In2S3 (space group R-3c), Ge substituting for In, 1 in 12 by PBEsol (remark: doubtful: the moment doesn't fit the electron count, so bands are partly filled on this k-mesh) → net spin moment of the cell 0.875 μB, largest spin moment on one atom 0.148 μB
ordered Mg₀.₅Zn₀.₅O (space group No. 156), N substitutional on O (NO) (next to 3 Mg and 1 Zn), 16.7% N doping, +0.8% biaxial strain in the (0001) plane by PBEsol → net spin moment of the cell 1 μB, largest spin moment on one atom 0.233 μB
ordered In₀.₅Ga₀.₅Se, neutral Ga monovacancy (VGa) in a sheet, 48-atom host supercell by PBEsol (remark: doubtful) → net spin moment of the cell 0.992 μB
zinc blende AlP (space group No. 216), neutral interstitial Al (Alᵢ), 32-atom host supercell by HSE06 (remark: doubtful) → net spin moment of the cell 0.248 μB, largest spin moment on one atom 0.019 μB
marcasite-type RuAs2 (space group Pnnm), neutral N interstitial, 24-atom cell by PBEsol (remark: doubtful: the moment doesn't fit the electron count, so bands are partly filled on this k-mesh) → net spin moment of the cell 0.757 μB, largest spin moment on one atom 0.170 μB
ordered MoS₁.₂₅Se₀.₇₅ (space group No. 156), Sb substitutional on S (SbS) (site 5 of 5), 1 out of 15 by PBE+D3(BJ) (remark: doubtful: the moment doesn't fit the electron count, so bands are partly filled on this k-mesh) → net spin moment of the cell 0.659 μB, largest spin moment on one atom 0.078 μB
CaLa₂S₄ (space group No. 122), P substitutional on S (PS), 1 out of 16 by PBEsol (remark: doubtful) → net spin moment of the cell 0.111 μB, largest spin moment on one atom 0.042 μB
cubic SrTiO₃ (space group No. 221), In substitutional on Ti (InTi), x_In = 25% by mBJ (remark: doubtful) → net spin moment of the cell 1 μB
CoAl2O4 (space group Fd-3m), neutral Co-on-Al antisite, 28-atom cell by PBE → net spin moment of the cell 0.000 μB, largest spin moment on one atom 2.568 μB
low cristobalite (SiO₂), neutral Si monovacancy (VSi), 24-atom host supercell by PBE → net spin moment of the cell 4 μB, largest spin moment on one atom 0.937 μB
BN (space group F-43m), Si substituting for N, 1 in 27 by PBE (remark: doubtful: the moment doesn't fit the electron count, so bands are partly filled on this k-mesh) → net spin moment of the cell 0.778 μB, largest spin moment on one atom 0.237 μB
TiO2-II (space group Pbcn), neutral Ti vacancy, 24-atom cell by PW91 → net spin moment of the cell 4 μB, largest spin moment on one atom 0.641 μB
ordered Sn₁.₅Ge₁.₅N₄ (space group No. 6), neutral Ge monovacancy (VGe) (site 1 of 3), 28-atom host supercell by PBEsol → net spin moment of the cell 4 μB, largest spin moment on one atom 0.713 μB
GaAs (space group No. 156), Fe substitutional on Ga (FeGa), 1 out of 18 by PBE (remark: doubtful: the moment doesn't fit the electron count, so bands are partly filled on this k-mesh) → net spin moment of the cell 4.25 μB, largest spin moment on one atom 3.613 μB
Al6PAs5 (space group P3m1), neutral Al vacancy (site 6 of 6), 48-atom cell by PBEsol (remark: doubtful) → net spin moment of the cell 0.998 μB
ScCu₂InO₄ (space group No. 164), neutral Sc monovacancy (VSc), 32-atom host supercell by PBEsol (remark: doubtful) → net spin moment of the cell 3 μB, largest spin moment on one atom 0.220 μB
ordered Ge₁.₅Si₁.₅N₄ (space group No. 174), neutral N monovacancy (VN) (next to 3 Ge), 28-atom host supercell by PBEsol (remark: doubtful) → net spin moment of the cell 0.999 μB
ScBi2FeO6 (space group R3), Cl substituting for O (site 1 of 2), 16.7% Cl by mBJ (remark: not the ground state) → net spin moment of the cell 4 μB, largest spin moment on one atom 3.680 μB
ordered In₀.₅Ga₀.₅AlO₃ (space group No. 146), N substitutional on O (NO) (3-fold site), x_N = 8.33% by PBE → net spin moment of the cell 1 μB, largest spin moment on one atom 0.508 μB
YScInN₃ (space group No. 44), Ge substitutional on In (GeIn), 1 out of 5 by PBE (remark: doubtful) → net spin moment of the cell 0.498 μB, largest spin moment on one atom 0.066 μB
Cu₃BiSe₂O₈Cl francisite, neutral Cu-on-Se antisite (CuSe), 30-atom host supercell by SCAN → net spin moment of the cell 5 μB, largest spin moment on one atom 0.664 μB
rutile SnO₂ (space group No. 136), neutral F in an interstitial position (Fᵢ), 24-atom host supercell by PBE → net spin moment of the cell 1 μB, largest spin moment on one atom 0.331 μB
ordered AlTe₀.₂₅Se₀.₂₅S₀.₅ (space group No. 156), Cl substitutional on S (ClS) (site 1 of 2), 1 out of 8 by LDA (remark: doubtful) → net spin moment of the cell 0.117 μB, largest spin moment on one atom 0.004 μB
HfZrO4 (space group I41/a), neutral Li interstitial, 24-atom cell by r2SCAN+rVV10 → net spin moment of the cell 1 μB, largest spin moment on one atom 0.162 μB
ordered Mg₀.₃₇₅Zn₀.₆₂₅O (space group No. 8), Ag substitutional on Zn (AgZn) (site 4 of 4), 1 out of 10 by r2SCAN → net spin moment of the cell 1 μB, largest spin moment on one atom 0.294 μB
Na3Cl2I (space group P-3m1), neutral Cl vacancy, 24-atom cell by PBE → net spin moment of the cell 0.901 μB, largest spin moment on one atom 0.010 μB
GeSiN₂O (space group No. 8), neutral Si monovacancy (VSi), 30-atom host supercell by PBE → net spin moment of the cell 4 μB
ReO3-type WO₃, neutral W monovacancy (VW), 32-atom host supercell by r2SCAN → net spin moment of the cell 6 μB, largest spin moment on one atom 0.777 μB
YScSi2O7 (space group C2), Ga substituting for Si, 1 in 6 by vdW-DF-cx → net spin moment of the cell 1 μB, largest spin moment on one atom 0.506 μB
ordered Sn₀.₇₅Si₀.₂₅C (space group No. 215), neutral C monovacancy (VC), 32-atom host supercell by PBE (remark: doubtful: the moment doesn't fit the electron count, so bands are partly filled on this k-mesh) → net spin moment of the cell 0.666 μB, largest spin moment on one atom 0.061 μB
NaAg3Li4S4 (space group P-43m), Pb substituting for Li (site 1 of 2), 12.5% Pb by PBE+D3 (remark: doubtful) → net spin moment of the cell 0.000 μB, largest spin moment on one atom 0.000 μB
BiCuSeO (space group No. 129), Co substitutional on Cu (CoCu), 1 out of 8 by r2SCAN (remark: doubtful: the moment doesn't fit the electron count, so bands are partly filled on this k-mesh) → net spin moment of the cell 2.222 μB, largest spin moment on one atom 1.967 μB